With DFT-PBEsol, we obtain for Co$_4$TiZr in F$\bar{4}$3m a density of states within about 0.4 eV of the Fermi level of 1.334 states/eV per atom, a shear modulus (Hill average) of 106.5 GPa, a Young's modulus (Hill average) of 274.9 GPa, an elastic constant C11 of 334.3 GPa, an elastic constant C12 of 161.4 GPa and an elastic constant C44 of 122.4 GPa. Calculations on Mo$_2$V$_4$MnTi in Pmmm (1/1 superlattice) with mBEEF yield a density of states within about 0.4 eV of the Fermi level of 1.093 states/eV per atom. With MN15-L, we obtain for BiScBa$_2$N$_6$ in P4/mmm (1/1 superlattice) a density of states within about 0.4 eV of the Fermi level of 0.978 states/eV per atom. With DFT-PBEsol, we obtain for MoSi in Pnma (remark: doubtful: the average over energy may be far from the value at the Fermi level itself, and can even change the other way) a density of states within about 0.4 eV of the Fermi level of 0.449 states/eV per atom. Calculations on AlCo$_2$Si$_2$ in P$\bar{3}$m1 with HSEsol yield a density of states within about 0.4 eV of the Fermi level of 0.231 states/eV per atom. Calculations on Zn$_2$PtY$_3$ in P4/mmm with DFT-PBEsol yield a density of states within about 0.4 eV of the Fermi level of 0.653 states/eV per atom. With MGGAC, we obtain for VSe$_2$ in P$\bar{3}$m1 a density of states within about 0.4 eV of the Fermi level of 0.502 states/eV per atom, a spin polarisation near the Fermi level of 75.33 % and a largest spin moment on one atom of 1.364 μB. Calculations on LaFePdSb2 in P4/nmm with WC yield a density of states within about 0.4 eV of the Fermi level of 0.895 states/eV per atom.